According to r2SCAN, SrRhPuO6 (space group P-31c) has a basal-plane hole effective mass of 3.7 mₑ and a hole effective mass along c of 4.5 mₑ. At the r2SCAN level, CsRbHg2F8 (space group I-4) shows a basal-plane hole effective mass of 7.5 mₑ. According to r²SCAN+rVV10, CdIn2Se2S2 (space group C2) has an a-axis hole effective mass of 0.35 mₑ, a hole effective mass along b of 1.1 mₑ and a mh* (⊥ ab plane) of 2.9 mₑ. According to r²SCAN+rVV10, ordered LaI2.5Cl0.5 (space group Pm) has a hole eff. mass (7° from ab-plane normal) of 0.89 mₑ, a hole effective mass along b of 1.5 mₑ and a hole effective mass at 7 degrees from the crystallographic a direction of 2.9 mₑ. According to r2SCAN, K2GeF4 (space group Cmcm) has a hole effective mass along c of 0.46 mₑ, a hole effective mass along b of 4.0 mₑ and an a-axis hole effective mass of 7.5 mₑ. At the r²SCAN+rVV10 level, Ba4SbAsBr2 (space group P2/m) shows a hole effective mass along b of 0.54 mₑ and a [101] hole mass of 2.9 mₑ. At the r²SCAN+rVV10 level, TlCrHfSe4 (space group P2/m) shows a hole effective mass at 3 degrees from the crystallographic a direction of 0.23 mₑ, a hole effective mass along b of 0.63 mₑ and a hole eff. mass (3° from ab-plane normal) of 8.3 mₑ. At the r²SCAN+rVV10 level, CsPmCdTe3 (space group Cmcm) shows an a-axis hole effective mass of 0.21 mₑ, a hole effective mass along c of 1.4 mₑ and a hole effective mass along b of 1.9 mₑ.